(11-20)-oriented Ba2SrAg surface [R3m], 9.0 Å thick | r2SCAN meta-GGA | WF: 2.4 eV
Zr2In [C2/m], (001) surface, 6.9 Å film | HSE06 hybrid DFT | near-Fermi-level density of states (DOS, window half-width ≈ 0.2 eV): 0.567 states/eV per atom
Hf2CrIr [P4/mmm] | HSE06 hybrid DFT | S-wave velocity of the polycrystalline material: 2.461 km/s | ΘD (elastic): 315.9 K
Cu2ZnGeTe4 [I-4], Al substituting for Ge, 1 in 5 | r2SCAN meta-GGA | theoretical HOMO-LUMO energy gap ΔEHL: 0.000 eV
FrCrSe2 [R-3m], (11-20) surface, 5.8 Å film | HISS | total magnetic moment per atom: 0.8 μB per atom
ordered Rb2Al1.5In1.5 [Imm2] | DFT (PBEsol) | formation energy: 0.0 eV per atom
Ga4Al2BP7 [R3m], V_Ga^0 defect (site 3 of 4), 56 atoms per supercell, pure elements as reference | r²SCAN+D4 (remark: doubtful) | ΔEf: 4.5 eV
Nb2RhS6, V_S^0 defect (site 1 of 3) in a sheet, 45 atoms per supercell, pure elements as reference | r²SCAN+SOC | ΔEf: 1.9 eV